Computed values

Formula; Symmetry; Method; Modulus of rigidity (G) [GPa]; Tensile modulus [GPa]; experiment
rhombohedral LiBa₂Ir; R3m; r2SCAN+rVV10; 7; 19; -
monoclinic Mg₂Ge₂As₃P; C2; r2SCAN+rVV10; 30; 78; -
full-Heusler Pd₂HfIn; -; DFT (r2SCAN); 40; 110; -
BiNbO4; P-1; DFT (r2SCAN); 49; 123; -
monoclinic SnTe₃; P2₁/m; r2SCAN+rVV10; 17; 40; -
tetragonal Zr₂GeAs₃; P-4m2; DFT (r2SCAN); 51; 132; -
Zr2TiC2; C2/m; DFT (r2SCAN); 120; 293; -
tetragonal ZnIn₂GeAs₄; I-42m; r2SCAN+rVV10; 34; 87; -
ZrSnO3; R-3; r2SCAN+rVV10; 24; 60; -
orthorhombic Sc₃AlSi₂; Cmcm; DFT (r2SCAN); 65; 158; -
Na3InF6; P21/c; DFT (r2SCAN); 23; 60; -
ZrTa3C4; I4/mmm; DFT (r2SCAN); 220; 535; -
orthorhombic CaPdSn₂; Cmcm; DFT (r2SCAN); 27; 71; -
cubic NaTaN₂; Fd-3m; DFT (r2SCAN); 142; 338; -
tetragonal Yb₄OF₆; P4₂/nmc; DFT (r2SCAN); 41; 106; -
jadeite (NaAlSi2O6); C2/c; DFT (r2SCAN); 88; 219; shear modulus = 84 GPa (clinopyroxene)